rev-vdW-DF2 run on α-cristobalite SiO2(101) surface with 4.9 single silanol groups per nm², band of the skeletal bend at CH bonded to two C and Hf (mixed with the skeletal bend at C bonded to three C and Hf; Hf-C stretch of CH bonded to two C and Hf; the 3rd highest in wavenumber of 3 such; one mode per cell) at the reacting site after the step O-H* + Hf(MeCp)2Me(OMe) → O-Hf(MeCp)Me(OMe)* + MeCpH, lateral cell size 1.6 nm² (remark: such values missed their lab check in r2SCAN+rVV10; the product may have lower forms) finished: harmonic wavenumber = 343 1/cm